Calculated properties

When an O atom (neighbours Ga at 1.84 Å (which has 3 O), Ga at 1.84 Å (4 O), Zn at 2.04 Å (5 O); 2.45 Å from the defect) at an O vacancy with one H 2.3 Å away (charge 0; as H on metal; the missing O was bonded to 1 Ga and 2 Zn; the metals nearest to the vacant site are Ga at 1.6 Å, Zn at 2.0 Å, Zn at 2.7 Å, Ga at 3.0 Å and Ga at 3.7 Å) in InGaZnO4 (amorphous, low density, 5.53 g/cm³) is calculated with LAK on r²SCAN geometries (remark: not checked against measurements; a learned potential made the glass; the structure isn't a minimum in HSE06; it may ionize in a larger cell; this form is never the stable one in HSE06), the isotropic ¹⁷O hyperfine coupling is -41.1 MHz, the principal ¹⁷O hyperfine value (smallest in size) is -32.0 MHz, the principal ¹⁷O hyperfine value (middle in size) is -32.2 MHz and the principal ¹⁷O hyperfine value (largest in size) is -59.2 MHz.